{"compound": "gaseous SiH3(tBu)", "system": "name: (tert-butyl)silane", "method": "ωB97M-V without VV10//ωB97X-D3(BJ)", "permanent dipole moment [D]": 0.81}
{"compound": "Ar + Ba system (two neutral atoms in free space)", "system": "lowest state found, a positive value means Ba is the positive end of the dipole", "method": "scalar-relativistic r2SCAN", "μ at 2 Å separation [D]": -0.26, "μ at 2.2 Å separation [D]": -0.78, "μ at 2.4 Å separation [D]": -1.33, "μ at 2.6 Å separation [D]": -1.78, "μ at 2.8 Å separation [D]": -2.06, "μ at 3 Å separation [D]": -2.17}
{"compound": "gaseous Mg(allyl)2", "method": "PBE0-D3(BJ)", "permanent dipole moment [D]": 0.53, "E_HOMO [eV]": -5.74, "calculated HOMO–LUMO gap [eV]": 4.89, "E_ZPVE [kJ mol⁻¹]": 360.0, "S°_298 [J/(mol K)]": 389, "harmonic wavenumber of the strongest infrared band [cm-1]": 1563}
{"compound": "He + Fe system (two neutral atoms in free space)", "system": "lowest state found, a positive value means Fe is the positive end of the dipole", "method": "scalar-relativistic r2SCAN", "μ at 0.25 Å separation [D]": 1.25, "μ at 0.3 Å separation [D]": 1.36, "μ at 0.35 Å separation [D]": 1.52, "μ at 0.4 Å separation [D]": 1.71, "μ at 0.45 Å separation [D]": 1.88, "μ at 0.5 Å separation [D]": 2.02}